rev-vdW-DF2 gives the reaction Sc(acac)* + H* → Sc* + Hacac* on Al/Sc-terminated Al3Sc(111) (Hacac: acetylacetone (enol), acac: acetylacetonate) (remark: this method puts whole depositions too far uphill) a reaction energy E_rxn, non-interacting separate adsorbates of 2.52 eV.
ωB97M-V//r²SCAN+rVV10 predicts that the etch step (*Si)GeH2F → *SiH + GeHF(g) (GeHF leaving) on mono-H-terminated Si(111), one H per top-layer Si (1.15 nm² cell) (remark: r2SCAN+rVV10 missed its lab check on desorption; other bonds change too) has a net reaction energy after product desorption of 1.41 eV.
optB88-vdW//rev-vdW-DF2 predicts that the surface step CH2C(O)O* + O* → CHC(O)O* + OH* on the (211) face of rhodium (remark: not checked against measurements) has a reaction energy E_rxn, non-interacting separate adsorbates of 0.02 eV.
optB88-vdW//rev-vdW-DF2 predicts that the reaction Mo(N(CH3)2)2* → Mo(CH3NCH2)(N(CH3)2)* + H* on Si-terminated tetragonal MoSi2(112) (remark: this method puts whole depositions too far uphill) has a reaction energy E_rxn, non-interacting separate adsorbates of 0.11 eV.
HSE06-D3(BJ)//r²SCAN+rVV10 gives the reaction O-H* + SiMe3(NMe2) → O-SiMe3* + HNMe2 (SiMe3(NMe2) = (dimethylamino)trimethylsilane) on w-CoO(0001) with a bridging OH density of 5.7 × 10¹⁴ cm⁻² (Co native oxide model) (1.40 nm² cell) (remark: not checked against measurements) a reaction energy with the products still adsorbed, referenced to the separated reactants of -1.30 eV, an overall energy change of reaction from isolated reactants to isolated products of -0.88 eV and a product desorption energy of 0.42 eV.
rev-vdW-DF2//r²SCAN+rVV10 predicts that the reaction MoO2Cl2 → MoO2Cl* + Cl* at a full inhibitor layer of ethanol (bound by EtOH → C2H5O* + ½ H2; 4.2 per nm²) on bare platinum(111) (1.67 nm² cell) (remark: not checked against measurements; the inhibitors move aside, over an unknown barrier; the reference layer relaxed to a lower form) has a reaction energy with the products still adsorbed, referenced to the separated reactants of -0.40 eV.
optB88-vdW//r²SCAN+rVV10 predicts that the reaction Ta(NtBu)(NMe2)3 → Ta(NtBu)(NMe2)2* + NMe2* (Ta(NtBu)(NMe2)3 = (tert-butylimido)tris(dimethylamido)tantalum) on bare ruthenium(0001) (1.01 nm² cell) (remark: not checked against measurements) has a reaction energy with the products still adsorbed, referenced to the separated reactants of -3.65 eV.
r²SCAN+rVV10//rev-vdW-DF2 predicts that CH3CHCH* dissociation to CH3CCH* + H* at the (321) surface of molybdenum (remark: not checked against measurements) has a reaction energy E_rxn, non-interacting separate adsorbates of -1.09 eV.
r²SCAN+rVV10 gives the reaction Si-CH3 + HCl → Si-Cl + CH4 of one molecule with one Si-CH3 bond in organosilicate glass (SiCOH) with one methyl group to each Si (modelled as Si22C22O33H66) (at one 1.84 Å bond picked as typical, with the attacked Si bonded to 3 O and 1 C, and the leaving C to 3 H and 1 Si at angles of 110°, 111° and 112° to the bond) (remark: this method missed its lab check on reaction energies; the glass is a bond-switching model) an energy of reaction (referenced to the free gas and pristine glass, with the byproduct desorbed to the gas phase, negative when favorable) of -1.13 eV.
ωB97M-V//r²SCAN+rVV10 gives the reaction O-H* + HfI4 → O-HfI3* + HI at a full inhibitor layer of butylphosphonic acid (bound by BuPO3H2 + OH* → PC4H10O3* + H2O; 3.4 per nm²), less one molecule per cell, on amorphous SiO2 with 4.1 OH per nm² (1.45 nm² cell) (remark: not checked against measurements; one patch of a glass that a learned potential made; the separated products may be too high; the slab has a lower form) an overall energy change of reaction from isolated reactants to isolated products of -1.09 eV.
rev-vdW-DF2 predicts that SiH3N(CH3)2(a) → N(CH3)2(a) + SiH3(a) at the Si-terminated TaSi2(10-12) surface (remark: not checked against measurements) has a reaction energy E_rxn, non-interacting separate adsorbates of -0.25 eV.
optB88-vdW//rev-vdW-DF2 gives the reaction Si3H8* → SiH3SiH2SiH2* + H* on Si-terminated IrSi(011) (axes b < a < c) (remark: not checked against measurements; an adsorbate has partly split) a reaction energy E_rxn, non-interacting separate adsorbates of -1.85 eV.
RPBE//rev-vdW-DF2 gives HCO* dissociation to CH* + O* at the (0001) surface of cobalt (remark: not checked against measurements) a reaction energy E_rxn, non-interacting separate adsorbates of -0.67 eV.
r²SCAN+rVV10 predicts that the reaction O-H* + Ru(EtCp)2 → O-Ru(EtCp)* + EtCpH (Ru(EtCp)2 = bis(ethylcyclopentadienyl)ruthenium) at a full inhibitor layer of acetylacetone (enol) (bound by Hacac + OH* → C5H7O2* + H2O; 2.0 per nm²) on OH-terminated amorphous TiO2 (4.1 OH nm⁻²) (1.46 nm² cell) (remark: not checked against measurements; one patch of a glass that a learned potential made) has a reaction energy with the products still adsorbed, referenced to the separated reactants of 0.94 eV and an overall energy change of reaction from isolated reactants to isolated products of 0.78 eV.
r²SCAN on r²SCAN+rVV10 geometries gives the reaction Si-H + HF → Si-F + H2 of one molecule with one Si-H bond in hydrogenated amorphous silicon carbonitride (a-SiCN:H, 21 at.% H, Si46N32C26H28 cell) (at one 1.49 Å bond picked as typical, with the attacked Si bonded to H at 1.49, N at 1.87, C at 1.88 and C at 1.98 Å, and the leaving H to 1 Si) (remark: the same calculation in r2SCAN+rVV10 missed its lab check on reaction energies; the glass is a bond-switching model; this glass's gap and easiest reactions may be those of defects) an energy of reaction (referenced to the free gas and pristine glass, with the byproduct desorbed to the gas phase, negative when favorable) of -1.48 eV.
r²SCAN+rVV10 predicts that the reaction AlMe3 → C3H8Al* + H* (by C-H scission, on the surface's metal atoms; AlMe3 = trimethylaluminium) on pristine TiN(100) (1.16 nm² cell) (remark: not checked against measurements) has a reaction energy with the products still adsorbed, referenced to the separated reactants of -1.03 eV.
r²SCAN+rVV10//rev-vdW-DF2 predicts that the reaction Ni(tmeda)Cl* + AlH(CH3)2Cl* → Ni(tmeda)(CH3)Cl* + AlH(CH3)Cl* on Al/Ni-terminated NiAl(110) (tmeda: tetramethylethylenediamine) (remark: this method puts whole depositions too far uphill; a bond is so stretched that an adsorbate may be little more than its pieces) has a reaction energy E_rxn, non-interacting separate adsorbates of -0.12 eV.
RPBE//rev-vdW-DF2 predicts that the bond-breaking step that turns adsorbed PH2 into adsorbed PH plus hydrogen adatom on Al/Rh-terminated RhAl(110) (remark: not checked against measurements) has a reaction energy E_rxn, non-interacting separate adsorbates of 0.10 eV.
rev-vdW-DF2//r²SCAN+rVV10 predicts that the reaction Cl* + Si2H6 → H* + SiH2(SiH3)Cl on Si0.5Ge0.5(100)-(2×1) with the dangling bond of each dimer atom saturated by one Cl (1.22 nm² cell) (remark: not checked against measurements; one random arrangement of the alloy) has a reaction energy with the products still adsorbed, referenced to the separated reactants of -0.15 eV, an overall energy change of reaction from isolated reactants to isolated products of 0.00 eV and a product desorption energy of 0.15 eV.
r²SCAN+rVV10//rev-vdW-DF2 gives I* + H2* → H* + HI* on Cu(111) (remark: not checked against measurements) a reaction energy E_rxn, non-interacting separate adsorbates of 1.26 eV.
r²SCAN+rVV10 gives the reaction Si-O + HF → Si-F + H-O of one molecule with one Si-O bond in porous carbon-doped oxide (SiCOH) with a methyl-to-silicon ratio of 2:3 (Si27C18O45H54 supercell) (at one 1.64 Å bond picked for a low transition state, with the attacked Si bonded to 3 O and 1 C, and the leaving O to 2 Si at an angle of 128° to the bond) (remark: this method missed its lab check on reaction energies; the glass is a bond-switching model) a ΔEr with respect to the isolated gas molecule and the empty glass host (exothermic if < 0) of -0.67 eV.
RPBE//rev-vdW-DF2 predicts that the reaction AlH(acac)* → Al(acac)* + H* on Ni(111) (acac: acetylacetonate) (remark: this method puts whole depositions too far uphill) has a reaction energy E_rxn, non-interacting separate adsorbates of -0.20 eV.
rev-vdW-DF2 gives the reaction SiF2I* → SiFI* + F* on Co/Si-terminated CoSi(100) (remark: not checked against measurements) a reaction energy E_rxn, non-interacting separate adsorbates of 0.50 eV.
RPBE//rev-vdW-DF2 predicts that SiF3N(CH3)2* dissociation to N(CH3)2* + SiF3* on Si-terminated WSi2(112) (tetragonal phase) (remark: not checked against measurements) has a reaction energy E_rxn, non-interacting separate adsorbates of -1.07 eV.